DFT results

We ran r2SCAN on a neutral Rh vacancy (next to 2 Ga, 8 Rh and 2 V) in VRh6Ga (P4/mmm) (32-atom cell) and found that its N(E) within ~0.4 eV of E$_F$ is 0.880 states/eV per atom.
When a neutral Ta vacancy (next to 1 C and 2 N) in Ta4CN (C2/m) (36-atom cell, from the pure elements) is calculated with PET-OMat-S (machine-learned potential), the E$_f$ is 2.9 eV.
When the (11$\bar{2}$0) surface of trigonal GaAl$_3$As$_3$Sb (P3m1) (4.1 Å film) is calculated with LDA (remark: doubtful: it includes the strain energy of another functional's geometry), the surface energy is 0.7 J m⁻².
When an Al dopant on a Ga site (Al$_\text{Ga}$) in perovskite YGaO$_3$ (1 in 8) is calculated with r2SCAN, the substitution energy E$_{sub}$ is -3.1 eV.
When a neutral Sc-on-Pd antisite (Sc$_\text{Pd}$) (site 3 of 5) in tetragonal ScVPd$_{14}$ intermetallic (P4/mmm) (32-atom cell) is calculated with PBEsol, the N(E) within ~0.4 eV of E$_F$ is 1.002 states/eV per atom, the spin polarisation near the Fermi level is 4.77 %, the cell spin magnetic moment is 1.092 Bohr magnetons and the largest atomic spin magnetic moment is 0.493 Bohr magnetons.
We ran r2SCAN on MgZn2-type KAg$_2$ and found that its formation energy is 0.0 eV atom⁻¹.
When BaIn6AlGa (P4mm) is calculated with MACE-MPA-0 (machine-learned potential) (remark: doubtful: it relaxed to a cell whose proportions differ from the given one's by over 8%), the formation energy is -0.1 eV atom⁻¹.
We ran HSE06 on the (010) surface of Zr2Ti3C5 (Immm) (8.9 Å film) (remark: doubtful: it includes the strain energy of another functional's geometry) and found that its surface energy is 1.6 J m⁻².
We ran PBEsol on hexagonal InAl$_2$P$_2$As (P6$_3$mc) and found that its elastic stiffness constant C$_{13}$ is 39.83 GPa, its elastic stiffness constant C$_{33}$ is 151.4 GPa, its elastic stiffness constant C$_{44}$ is 29.42 GPa, its ν$_{VRH}$ is 0.289, its Vickers hardness H$_V$ from an empirical formula is 5.515 GPa and its polycrystalline longitudinal elastic wave velocity v$_l$ is 5.753 km/s.
When the (11$\bar{2}$0) surface of trigonal calcium silver selenide CaAg$_2$Se$_2$ (P$\bar{3}$m1) (4.3 Å film) is calculated with r2SCAN, the computed minimum vertical band gap is 1.635 eV.
We ran HSE12s on the (110) surface of tetragonal Sr$_4$Mg$_5$La intermetallic (P4/mmm) (5.7 Å film) and found that its WF is 2.8 eV.
We ran LDA on the (010) surface of orthorhombic lanthanum nickel silicide La$_3$NiSi$_3$ (Imm2) (10.8 Å film) and found that its WF is 3.7 eV.
We ran r2SCAN on tetragonal Y$_3$RuAu$_2$ intermetallic (P4/mmm) and found that its unit-cell edge length a is 3.500 Å, its c is 10.70 Å, its ρ$_{calc}$ is 9.652 g/cm3, its mean nearest-neighbor separation is 3.026 Å and its shortest nearest-neighbor distance is 2.971 Å.
When a Se dopant on a Si site (Se$_\text{Si}$) in chalcopyrite ZnSiP$_2$ (I$\bar{4}$2d) (1 in 8) is calculated with MACE-MPA-0 (machine-learned potential), the substitution energy E$_{sub}$ is 2.3 eV.
When a neutral He interstitial (He$_\text{i}$) in monoclinic SrMg$_7$Al$_5$ intermetallic (Cm) (26-atom cell) is calculated with r2SCAN, the N(E) within ~0.4 eV of E$_F$ is 0.361 states/eV per atom.
We ran HSE06 on the (11-20) surface of VHfNbC3 (P3m1) (9.4 Å film) and found that its computed bandgap energy is 0.0 eV.
When cubic Na$_3$TeF (Pm$\bar{3}$m) is calculated with DD-RSH-CAM, the computed maximum bandgap in the neighbourhood of the Fermi energy is 4.001 eV and the computed ε(lowest unoccupied) − ε(highest occupied) is 4.001 eV.
When TaSe2 (P-6m2) is calculated with r2SCAN+D3(BJ), the unit-cell edge length a is 3.448 Å and the c is 25.69 Å. In experiments on TaSe2 (P-6m2), a = 3.43 Å (4Ha).
When Au substituting for Pd in MoSi2-type Ti2Pd (I4/mmm) (1 in 9) is calculated with HLE17, the N(E) within ~0.4 eV of E$_F$ is 1.002 states/eV per atom.
When a Si dopant on a Ga site (Si$_\text{Ga}$) (4-fold site) in orthorhombic SrFeGa$_4$ intermetallic (Pmma) (1 in 16) is calculated with r2SCAN (remark: doubtful: a label or description may not fit the structure that was computed), the cell spin magnetic moment is 5.731 Bohr magnetons.
We ran HSE06 on an Ag dopant on an Au site (Ag$_\text{Au}$) in tetragonal Au$_2$Cu intermetallic (I4/mmm) (1 in 18) and found that its substitution energy E$_{sub}$ is 0.0 eV.
When the (100) surface of monoclinic zirconium sulfide ZrS$_2$ (P2$_1$/m) (19.2 Å film) is calculated with HSE06, the surface energy is 0.2 J m⁻².
We ran r2SCAN+rVV10+SOC on the (110) surface of orthorhombic Nb$_3$SiN (Cmcm) (9.4 Å film) (remark: doubtful: it includes the strain energy of another functional's geometry) and found that its surface energy is 2.7 J m⁻².
We ran PBEsol on a neutral Fe-on-Al antisite (Fe$_\text{Al}$) (site 1 of 2) in tetragonal FeCo$_4$Al$_3$ intermetallic (P4/mmm) (32-atom cell) and found that its mean outward displacement of first-shell atoms from the defect site is -0.019 Å and its largest displacement of a host atom is 0.019 Å.
When tetragonal PtCo$_2$RuAl$_4$ intermetallic (I4/mmm) is calculated with PBEsol, the formation energy is -0.7 eV atom⁻¹.
We ran PBEsol+SOC on a Ga dopant on a Ni site (Ga$_\text{Ni}$) in monoclinic magnesium nickel oxide Mg$_4$NiO$_5$ (C2/m) (1 in 5) and found that its cell spin magnetic moment is 6.991 Bohr magnetons, its largest atomic spin magnetic moment is 1.422 Bohr magnetons and its largest orbital moment magnitude on any atom is 0.138 Bohr magnetons.
When a freestanding sheet of rhombohedral zinc indium sulfide ZnIn$_2$S$_4$ (R3m) (1 layer) is calculated with r2SCAN+D3(BJ) (remark: doubtful), the WF is 4.1 eV.
We ran HSE06 on tetragonal ScPd$_2$In$_7$ intermetallic (I4/mmm) and found that its N(E) within ~0.4 eV of E$_F$ is 0.288 states/eV per atom.
We ran HISS+SOC on the (100) surface of Ca4BiTe2Br (I4/mmm) (12.5 Å film) (remark: doubtful: it includes the strain energy of another functional's geometry) and found that its surface energy is 0.3 J m⁻².
We ran EAM (force field) on Fe3Ni5 (Cmmm) and found that its θ$_D$ from the mean sound velocity is 399.0 K.
We ran HLE17 on trigonal SrIn$_2$Ge$_2$O$_8$ (P$\bar{3}$) (remark: doubtful) and found that its hole effective mass (harmonic mean over directions) is 8.466 m_0.
We ran MACE-MPA-0 (machine-learned potential) on Ti2PdNi2 (P4/mbm) and found that its bulk modulus B$_0$ is 145 GPa.